First-principles data

PBEsol gives TaSiC2 in R-3m, rhombohedral a N(E) within ~0.2 eV of EF of 0.258 states/eV per atom, a mean carrier speed at the Fermi energy of 6.712 10⁵ m/s, a VRH shear modulus G of 182.4 GPa, a VRH-averaged elastic modulus E of 452.9 GPa, an elastic stiffness coefficient c11 of 598.9 GPa and an elastic stiffness coefficient c12 of 171.1 GPa.